Calculated properties

* CuCo2As2O8 in P-1, (001) surface, 6.2 Å film: r2SCAN+rVV10 net moment 0.54 μB/atom
* tetragonal MnPdAl₂ in P4/mmm, No. 123, (110) slab, slab thickness = 6.0 Å: DFT-PBEsol net moment 0.74 μB/atom
* monoclinic MnPdTe₄ in C2/m, No. 12, (010) slab, slab thickness = 8.0 Å: DFT-r2SCAN net moment 0.64 μB/atom
* Co2PdNi6 in C2/m: DFT-HSE06 net moment 1.00 μB/atom
* tetragonal RuRh₂Co in P4/mmm, No. 123: DFT-HSE06 net moment 0.67 μB/atom
* trigonal Mn₂AlO₆ in P-31m, No. 162: DFT-PBEsol net moment 0.56 μB/atom
* FeNi5Ga2 in I4/mmm, (100) surface, 5.5 Å film: DFT-PBEsol net moment 0.56 μB/atom
* cubic ScIrCoIn in F-43m, No. 216, (110) slab, slab thickness = 4.4 Å: DFT-HSE06 net moment 0.40 μB/atom
* NiCuAl3, (11-20) film, about 8 Å thick, with Co for the outermost Al: DFT-PBEsol net moment 0.11 μB/atom
* MnTe2 in P-3m1, sheet, 2 layers: HSEsol net moment 1.03 μB/atom
* BaRuV2O8 in P-3m1, (10-10) surface, 14.3 Å film: DFT-r2SCAN net moment 0.20 μB/atom
* orthorhombic Ta₃Nb₂Fe in Cmmm, No. 65, (100) slab, slab thickness = 9.0 Å: r2SCAN+rVV10 net moment 0.20 μB/atom
* monoclinic Mo₄ReS₉Te in Cm, No. 8, sheet, layer number N = 1: rVV10 net moment 0.02 μB/atom
* orthorhombic HfCrSi in Pnma, No. 62, (100) slab, slab thickness = 13.3 Å: vdW-DF2 net moment 0.26 μB/atom
* MnCu2Al Heusler alloy in Fm-3m, (110) surface, 4.1 Å film: DFT-r2SCAN net moment 1.15 μB/atom
* CrRh₂, (001) film, ~11 Å thick: TM net moment 0.59 μB/atom
* tetragonal Fe₁₃Ir₃ in P4/mmm, No. 123: DFT-r2SCAN net moment 2.42 μB/atom
* orthorhombic Sc₂Mn₂Fe₃CoC₂ in Fmmm, No. 69: DFT-HSE06 net moment 1.44 μB/atom
* trigonal MgInVCl₆ in P312, No. 149, (11-20) slab, slab thickness = 12.6 Å: DFT-r2SCAN net moment 0.22 μB/atom
* Fe4Ni3 in R3m, (11-20) surface, 3.7 Å film: DFT-r2SCAN net moment 2.08 μB/atom
* Ir₃Co, (100) film, thickness of about 8 Å, with substitution of the outermost Co by Ni: DFT-PBEsol net moment 0.21 μB/atom
* tetragonal Hf₂MnIr in P4/mmm, No. 123, (110) slab, slab thickness = 4.5 Å: DFT-HSE06 net moment 0.75 μB/atom
* orthorhombic Co₆CuAg₂Al₆ in Fmmm, No. 69: DFT-r2SCAN net moment 0.54 μB/atom
* rhombohedral PdNi₃ in R-3m, No. 166, (10-10) slab, slab thickness = 5.2 Å: DFT-HSE06 net moment 0.84 μB/atom
* Ta2VO6 in P42/mnm: DFT-HSE06 (remark: not the ground state) net moment 0.33 μB/atom
* Li3TbBi2 in P-3m1, (10-10) surface, 8.0 Å film: DFT-HSE06 net moment 1.00 μB/atom
* orthorhombic Co₃Pt₃Ni₂ in Immm, No. 71, (100) slab, slab thickness = 5.4 Å: DFT-PBEsol net moment 1.07 μB/atom
* orthorhombic HoSI in Pmmn, No. 59, sheet, layer number N = 1: LDA (VWN) net moment 1.33 μB/atom
* tetragonal Co₃Si in I4/mcm, No. 140: DFT-PBEsol net moment 0.42 μB/atom
* tetragonal Pu₂Pd₂In in P4/mbm, No. 127, (100) slab, slab thickness = 3.7 Å: PBEsol+SOC (remark: not the ground state) net moment 2.12 μB/atom
* pyroxene-type FeGeO₃, (110) slab, slab thickness = 13.0 Å: DFT-r2SCAN net moment 0.80 μB/atom
* orthorhombic RuIrCo₄ in Amm2, No. 38, (010) slab, slab thickness = 7.8 Å: DFT-HSE06 (remark: doubtful: the cells may be in different spin or electronic states, so their differences needn't come from the stated change) net moment 1.53 μB/atom